First-principles data

- amorphous SiO2 with 4.1 OH per nm², MoO2Cl2 adsorbed on a full inhibitor layer of bis(dimethylamino)dimethylsilane (bound by SiMe2(NMe2)2 + H* → SiC4H12N* + C2H7N; 2.1 per nm²), 1.45 nm² cell: HSE06-D3(BJ)//r2SCAN+rVV10 (remark: not checked against measurements; one patch of a glass that a learned potential made; the slab has a lower form) molecular ΔE_ads (negative for binding) -0.84 eV
- bare (0001) face of ruthenium, bis(cyclopentadienyl)ruthenium adsorbed on a full inhibitor layer of aniline (bound by aniline → C6H6N* + ½ H2; 1.9 per nm²), less one molecule per cell,, slab cell with a surface area of 1.57 nm²: rev-vdW-DF2//r2SCAN+rVV10 (remark: not checked against measurements) molecular ΔE_ads (negative for binding) -2.05 eV
- bare (111) face of copper, trichloro(cyclopentadienyl)hafnium adsorbed on a full inhibitor layer of butanethiol (bound by BuSH → C4H9S* + ½ H2; 6.1 per nm²), slab cell with a surface area of 1.48 nm²: rev-vdW-DF2//r2SCAN+rVV10 (remark: not checked against measurements) molecular ΔE_ads (negative for binding) -0.35 eV
- Cu2O(100) with a bridging OH density of 5.6 nm⁻², as a model of the native oxide on Cu, tricarbonyl(trimethylenemethane)ruthenium adsorbed on a full inhibitor layer of acetic acid (bound by AcOH + OH* → C2H3O2* + H2O; 5.6 per nm²), slab cell with a surface area of 1.43 nm²: HSE06-D3(BJ)//r2SCAN+rVV10 (remark: not checked against measurements) molecular ΔE_ads (negative for binding) -0.44 eV
- bare (110) face of tungsten, bis(cyclopentadienyl)dimethylhafnium adsorbed, slab cell with a surface area of 1.13 nm²: r2SCAN+rVV10 (remark: the adsorbed molecule has a nearly broken bond) molecular ΔE_ads (negative for binding) -4.41 eV
- bare TiN(100), MoO2Cl2 adsorbed on a full inhibitor layer of aniline (bound by aniline → C6H6N* + ½ H2; 4.5 per nm²), less one molecule per cell,, 1.78 nm² cell: r2SCAN+rVV10 (remark: not checked against measurements) molecular ΔE_ads (negative for binding) -3.96 eV
- amorphous HfO2 with 6.7×10¹⁴ OH/cm², HfCl4 adsorbed on a full inhibitor layer of butylamine (bound by BuNH2 + OH* → C4H10N* + H2O; 4.2 per nm²), less one molecule per cell,, slab cell with a surface area of 1.19 nm²: rev-vdW-DF2//r2SCAN+rVV10 (remark: not checked against measurements; includes a rearrangement of the surface; one patch of a glass that a learned potential made) molecular ΔE_ads (negative for binding) -1.71 eV
- amorphous Si3N4 with 4.3 NH2 and 4.3 NH per nm², (cyclopentadienyl)tris(dimethylamido)hafnium adsorbed on a full inhibitor layer of benzenethiol (bound by PhSH + NH2* → C6H5S* + NH3; 3.4 per nm²), 1.16 nm² cell: ωB97M-V//r2SCAN+rVV10 (remark: not checked against measurements; one patch of a glass that a learned potential made; the slab has a lower form) molecular ΔE_ads (negative for binding) -0.88 eV
- bare (111) face of platinum, tricarbonyl(1,3-cyclohexadiene)ruthenium adsorbed, slab cell with a surface area of 1.07 nm²: optB88-vdW//r2SCAN+rVV10 (remark: not checked against measurements; its electronic state is in doubt; the adsorbed molecule has a nearly broken bond) molecular ΔE_ads (negative for binding) -2.49 eV
- amorphous Al2O3 with 7.2 OH per nm², Mo(CO)6 adsorbed on a full inhibitor layer of pivalic acid (bound by tBuCOOH + OH* → C5H9O2* + H2O; 3.6 per nm²), less one molecule per cell,, 1.11 nm² cell: ωB97M-V//r2SCAN+rVV10 (remark: not checked against measurements; one patch of a glass that a learned potential made; the slab has a lower form) molecular ΔE_ads (negative for binding) -0.56 eV
- bare (110) face of molybdenum, 1-hexene adsorbed, slab cell with a surface area of 1.12 nm²: RPBE//r2SCAN+rVV10 (remark: not checked against measurements) molecular ΔE_ads (negative for binding) -0.54 eV
- amorphous TiO2 with 4.1×10¹⁴ OH/cm², H2 adsorbed on a full inhibitor layer of bis(dimethylamino)dimethylsilane (bound by SiMe2(NMe2)2 + H* → SiC4H12N* + C2H7N; 2.0 per nm²), slab cell with a surface area of 1.46 nm²: optB88-vdW//r2SCAN+rVV10 (remark: r2SCAN+rVV10 missed its lab check on layers' densities and losses; one patch of a glass that a learned potential made) molecular ΔE_ads (negative for binding) -0.09 eV